Calculated properties

According to DFT-LDA, Na incorporated on the Sr sublattice (site 2 of 3) in trigonal Sr3Mn2FeO9 (strontium manganese iron oxide) in P3m1, No. 156 (site fraction 1/9) (remark: doubtful: it includes the strain energy of another functional's geometry) has a substitution energy of 4.46 eV.
According to DFT-LDA, Pb incorporated on the Al sublattice in tetragonal Ti-Zn-Al compound Ti3ZnAl2 in P4/mmm, No. 123 (site fraction 1/18) (remark: doubtful: it includes the strain energy of another functional's geometry) has a substitution energy of 1.20 eV.
According to EAM (force field), orthorhombic Ta-Co compound Ta5Co(010) surface in Cmmm, No. 65 (19.9 Å thick) has a surface energy of 2.11 J/m².
At the BEEF-vdW level, tetragonal Ag-Zn-Al compound Ag4Zn5Al(110) surface in P4/mmm, No. 123 (7.9 Å thick) (remark: doubtful: it includes the strain energy of another functional's geometry) shows a surface energy of 0.86 J/m².